DFT results

Formula  Case  Functional  Remark  Result
argutite (germania)  complex formed by a Ga substitutional on Ge and an Al substitutional on Ge, charge 0, spin 1, about Cs symmetry, nucleus: O with 2 Ge at 1.97 to 2.01 Å and 1 Ga at 2.06 Å, 3.0 Å from the atom with the most spin  DD-PBE0 on HSE06 geometries  -  isotropic hyperfine interaction with the oxygen-17 nucleus -27.0 MHz; ¹⁷O dipolar hyperfine coupling T (A∥ = a_iso + 2T) -63.1 MHz; ¹⁷O nuclear quadrupole coupling e²Qq/h -11.7 MHz; ∫(ρ↑ − ρ↓) dV over the atom's Voronoi cell 0.828 electrons
hydroxylated α-cristobalite SiO2(101) (single silanols, 4.9 OH/nm²)  band of the symmetric Al-C stretch of CH3 bonded to Al (one mode per cell) at the reacting site after the step O-SiMe3* + AlMe3 → O-AlMe2* + SiMe4 (earlier: SiMe3(NMe2) binds at O-H and loses NMe2 as HNMe2), in-plane cell area of 1.6 nm²  r2SCAN+rVV10  such values missed their lab check in r2SCAN+rVV10; the product may have lower forms; less sure, as it couples to atoms that were held  harmonic frequency 544 1/cm; harmonic freq. (deuterated, H → D) 489 1/cm
bixbyite indium(III) oxide  Na substitutional on In, defect charge 0, C2 point symmetry  PBEsol at r2SCAN's lattice  -  ⟨d(Na–O)⟩ over 6 O neighbors of the defect Na 2.253 Å; O–O bond length at the defect 1.492 Å
RuF5* + AlH3* → AlH3F* + RuF4* on RuAl(110) (Al/Ru termination)  -  RPBE//rev-vdW-DF2  this method puts whole depositions too far uphill  reaction energy for separately adsorbed reactants and products -1.46 eV